compound, symmetry, case, functional, remark, result
Cd1 In2 Mg2 O8 Si1, "Cm, No. 8", biaxially strained by +1.6% in the (001) plane, GGA-PBE, -, energy relative to the unstrained structure 3.683 meV atom⁻¹; average in-plane stress (σxx + σyy)/2 (tensile > 0) 3.093 GPa
Ge1 Si1, "Pmma, No. 51", biaxially strained by +2% in the (010) plane, GFN1-xTB (tight binding), -, energy relative to the unstrained structure 8.073 meV atom⁻¹; average in-plane stress (σxx + σyy)/2 (tensile > 0) 2.757 GPa
As1 Nb4 P5 Ta2, "Cm, No. 8", -2% uniaxial deformation along [010], PET-MAD-S 1.6 (machine-learned potential), -, energy relative to the unstrained structure 4.592 meV atom⁻¹; uniaxial stress (tension positive) -4.561 GPa
corundum-type indium sesquioxide, "R-3c, No. 167", biaxially strained by +3.6% in the (0001) plane, GGA-PBEsol, -, energy relative to the unstrained structure 30.88 meV atom⁻¹; average in-plane stress (σxx + σyy)/2 (tensile > 0) 10.27 GPa
Ge1 S7 Sb3 Sc1, "P3m1, No. 156", -3% uniaxial deformation along [0001], LDA, -, energy relative to the unstrained structure 3.053 meV atom⁻¹; uniaxial stress (tension positive) -1.581 GPa
C3 N1 Ti4, "R-3m, No. 166", biaxially strained by -3% in the (0001) plane, CHGNet 0.3.0 (machine-learned potential), -, energy relative to the unstrained structure 22.90 meV atom⁻¹; average in-plane stress (σxx + σyy)/2 (tensile > 0) -12.99 GPa
BaCaTi2O6, Fm-3m, -1.5% biaxial strain in the (111) plane, r2SCAN+SOC, -, energy relative to the unstrained structure 6.859 meV atom⁻¹; average in-plane stress (σxx + σyy)/2 (tensile > 0) -6.160 GPa
ScGeBi3Se7, P3m1, +5.4% shear strain between [0001] and [11-20], LDA, doubtful: this method may have relaxed the cell to another structure than the given one, energy relative to the unstrained structure 4.410 meV atom⁻¹; σ_shear 0.698 GPa